ferroelectric orthorhombic ZrO<sub>2</sub>(100), t<sub>film</sub> = 5.3 Å / r²SCAN / surface energy: 1.33 J/m2; vs experimental value: ZrO2 (amorphous): mean surface energy 0.7 J/m² (surface enthalpy, derived from experimental data)
As1 Ga1 In1 N1(11-20) (R3m), t<sub>film</sub> = 5.4 Å / GGA-PBEsol / ionization energy: 4.70 eV
ordered HgSe<sub>0.25</sub>S<sub>0.75</sub> (P-43m) / HSE (remark: doubtful: it includes the strain energy of another functional's geometry) / energy of mixing from HgSe and HgS in the F-43m structure: 6.006 meV/atom
ordered ZnS<sub>0.5</sub>Te<sub>0.5</sub> (R3m), phosphorus atom occupying a sulfur lattice site (PS), substitution level 1/7 / SevenNet-l3i5 (machine-learned potential) / substitution energy: 1.00 eV
Ca5Si3 (Fmmm), Ni substituting for Si (8-fold site), 1 in 12 / PET-OMat-S (machine-learned potential) / substitution energy: 1.77 eV
ordered Ga<sub>0.5</sub>Al<sub>0.5</sub>(100) (Aem2), t<sub>film</sub> = 9.1 Å / GGA-PBE / mean distance to the nearest neighbour: 2.611 Å / distance between the film's outermost nuclei: 7.092 Å / shortest distance between two atoms: 2.603 Å
ordered Sc<sub>0.5</sub>In<sub>0.5</sub>N (P4/mmm) / GGA-PBEsol / bulk modulus: 188 GPa
C3 Si5 (P-43m), neutral carbon self-interstitial (C<sub>i</sub>), supercell size: 32 atoms / AM05 / net spin moment of the cell: 2 μB / largest spin moment on one atom: 0.227 μB
romarchite (SnO) / rVV10 (remark: doubtful: it includes the strain energy of another functional's geometry) / energy of formation: -1.45 eV/atom; vs experimental value: formation enthalpy -285.8 kJ/mol, or -1.481 eV/atom (romarchite)
Ni1 Si2 Ti1(100) (Pmn2<sub>1</sub>), t<sub>film</sub> = 7.6 Å / SevenNet-l3i5 (machine-learned potential) / surface energy: 1.29 J/m2
InAl2P2As (P3m1), (11-20) surface, 8.0 Å film / HSEsol / ionization energy: 5.95 eV
O4 Sn3 Zn1 (Pmm2), atomically thin sheet, N = 2 layers / LDA (remark: doubtful) / electron affinity: 2.90 eV